First-principles data

Au₄Zn₃Al in I4/mmm, Au-197 Mossbauer data / r2SCAN / quadrupole splitting (Au) -0.18 mm/s